Computed values

## ZnBi2B2O7 [#32]
r2SCAN+rVV10 results
shear modulus (isotropic average): 49.4 GPa
E (polycrystalline average): 129 GPa
effective isotropic Poisson ratio: 0.305
elastic constant C$_{11}$: 181 GPa
elastic constant C$_{12}$: 73.9 GPa
elastic constant C$_{13}$: 79.2 GPa

## bixbyite In$_{2}$O$_{3}$ [Ia-3, No. 206]
DFT (LDA) results
shear modulus (isotropic average): 63.6 GPa
E (polycrystalline average): 170 GPa
effective isotropic Poisson ratio: 0.337
elastic constant C$_{11}$: 257 GPa
elastic constant C$_{12}$: 133 GPa
elastic constant C$_{13}$: 133 GPa
measured: In2O3 (phase not stated): Young's modulus = 160.03 GPa (film, 298 K, crystallised by plasma bombardment at -800 V bias, on glass, 30 nm indentation depth, nanoindentation)